First-principles data

Formula & Space group & System & measured & Functional & Result \\
\hline
TaVAl & Imma, No. 74 & - & - & HSE06 hybrid DFT & calculated band gap 0.0 eV \\
chalcopyrite ZnSiAs$_{2}$ & - & P = 3 GPa & ZnSiAs2 (I-42d) at ambient pressure: smallest direct gap = 2.13 eV (300 K, A transition, electroreflectance) & DD-RSH-CAM & calculated minimum direct energy gap 1.632 eV \\
Mg6Ti2NbPb3 & C2/m & - & - & r2SCAN meta-GGA & average volume per atom 20 A^3/atom \\
Sc$_{2}$Se$_{2}$Te & Immm, No. 71 & - & - & r2SCAN meta-GGA & E$_{f}$ -1.8 eV atom⁻¹ \\